First-principles data

When PbCd3Cl8 (R-3m) is calculated with r2SCAN+rVV10, the average Bader volume per Pb atom is 23.3 Å3, the average Bader volume per Cd atom is 16.2 Å3 and the average Bader volume per Cl atom is 29.9 Å3. When Sn$_{2}$GeBr$_{6}$ (P$\bar{3}$m1) is calculated with r2SCAN+rVV10, the average Bader volume per Sn atom is 23.0 Å3, the average Bader volume per Ge atom is 18.5 Å3 and the average Bader volume per Br atom is 37.3 Å3. When NpPO$_{4}$ (P2$_{1}$/c) is calculated with r2SCAN+U, the average Bader volume per Np atom is 17.9 Å3, the average Bader volume per P atom is 2.7 Å3 and the average Bader volume per O atom is 13.7 Å3. When Al$_{3}$AgLa$_{2}$ (P6$_{3}$/mmc) is calculated with DFT-r2SCAN, the average Bader volume per La atom is 23.6 Å3, the average Bader volume per Ag atom is 25.5 Å3 and the average Bader volume per Al atom is 20.5 Å3. We ran r2SCAN+rVV10 on BaCrSe3 (C2221) and found that its average Bader volume per Ba atom is 26.7 Å3, its average Bader volume per Cr atom is 10.2 Å3 and its average Bader volume per Se atom is 29.0 Å3. When Pt3AlB (R-3c) is calculated with DFT-r2SCAN, the average Bader volume per Pt atom is 18.9 Å3, the average Bader volume per Al atom is 5.0 Å3 and the average Bader volume per B atom is 6.4 Å3. We ran r2SCAN+U+rVV10 on TiGaCs$_{2}$I$_{6}$ (Immm) and found that its average Bader volume per Cs atom is 42.3 Å3, its average Bader volume per Ga atom is 20.8 Å3, its average Bader volume per Ti atom is 11.7 Å3 and its average Bader volume per I atom is 49.5 Å3. When RhCoSi (Cmcm) is calculated with DFT-r2SCAN, the average Bader volume per Co atom is 10.4 Å3, the average Bader volume per Rh atom is 15.7 Å3 and the average Bader volume per Si atom is 10.2 Å3. When AgCu$_{3}$ (P4/nmm) is calculated with DFT-r2SCAN, the average Bader volume per Cu atom is 11.8 Å3 and the average Bader volume per Ag atom is 16.4 Å3. When AuBaTe$_{2}$ (I$\bar{4}$2d) is calculated with r2SCAN+rVV10, the average Bader volume per Ba atom is 29.0 Å3, the average Bader volume per Au atom is 26.3 Å3 and the average Bader volume per Te atom is 37.6 Å3. When NaCs$_{2}$SbCl$_{6}$ double perovskite (Fm$\bar{3}$m) is calculated with r2SCAN+rVV10, the average Bader volume per Cs atom is 38.9 Å3, the average Bader volume per Na atom is 8.6 Å3, the average Bader volume per Sb atom is 17.8 Å3 and the average Bader volume per Cl atom is 33.3 Å3. We ran DFT-r2SCAN on IrRu$_{5}$V$_{2}$ (Cm) and found that its average Bader volume per V atom is 9.2 Å3, its average Bader volume per Ru atom is 14.7 Å3 and its average Bader volume per Ir atom is 16.2 Å3. We ran DFT-r2SCAN on ZnRh$_{4}$Ca$_{2}$As$_{3}$ (P$\bar{4}$m2) and found that its average Bader volume per Ca atom is 13.2 Å3, its average Bader volume per Rh atom is 19.8 Å3, its average Bader volume per Zn atom is 13.4 Å3 and its average Bader volume per As atom is 18.9 Å3. We ran DFT-r2SCAN on Zn$_{3}$PtHf$_{4}$ (Pmm2) and found that its average Bader volume per Hf atom is 16.0 Å3, its average Bader volume per Pt atom is 24.7 Å3 and its average Bader volume per Zn atom is 19.0 Å3. When MnRh<sub>3</sub>H<sub>4</sub> (Pm-3m) is calculated with DFT-r2SCAN, the average Bader volume per Mn atom is 9.4 Å3, the average Bader volume per Rh atom is 14.3 Å3 and the average Bader volume per H atom is 3.1 Å3. We ran DFT-r2SCAN on Al$_{2}$AuNiLa (P4/nmm) and found that its average Bader volume per La atom is 21.7 Å3, its average Bader volume per Ni atom is 21.5 Å3, its average Bader volume per Au atom is 34.2 Å3 and its average Bader volume per Al atom is 9.5 Å3. We ran r2SCAN+U on Cu$_{2}$OCl$_{2}$ (Fddd) and found that its average Bader volume per Cu atom is 11.7 Å3, its average Bader volume per O atom is 11.4 Å3 and its average Bader volume per Cl atom is 26.7 Å3. When C$_{6}$H$_{4}$N$_{2}$S$_{4}$ (P2$_{1}$/c) is calculated with r2SCAN+rVV10, the average Bader volume per C atom is 10.7 Å3, the average Bader volume per H atom is 5.7 Å3, the average Bader volume per N atom is 14.3 Å3 and the average Bader volume per S atom is 23.8 Å3. When Mn2FeAl (Imm2) is calculated with DFT-r2SCAN, the average Bader volume per Mn atom is 13.6 Å3, the average Bader volume per Fe atom is 14.8 Å3 and the average Bader volume per Al atom is 9.7 Å3. When W$_{5}$Sb$_{4}$ (I4/m) is calculated with DFT-r2SCAN, the average Bader volume per W atom is 17.0 Å3 and the average Bader volume per Sb atom is 23.6 Å3. When VMnLiF$_{6}$ (P4$_{2}$nm) is calculated with r2SCAN+U, the average Bader volume per Li atom is 3.1 Å3, the average Bader volume per Mn atom is 9.9 Å3, the average Bader volume per V atom is 7.8 Å3 and the average Bader volume per F atom is 14.0 Å3. When AlNi$_{3}$Fe$_{2}$ (Cmmm) is calculated with DFT-r2SCAN, the average Bader volume per Fe atom is 11.1 Å3, the average Bader volume per Ni atom is 13.6 Å3 and the average Bader volume per Al atom is 5.6 Å3. We ran DFT-r2SCAN on Ir$_{3}$Mg$_{3}$Si$_{8}$ (F$\bar{4}$3m) and found that its average Bader volume per Mg atom is 7.1 Å3, its average Bader volume per Ir atom is 25.9 Å3 and its average Bader volume per Si atom is 15.6 Å3. When zinc-blende BiGa is calculated with r2SCAN+rVV10, the average Bader volume per Ga atom is 23.2 Å3 and the average Bader volume per Bi atom is 39.8 Å3.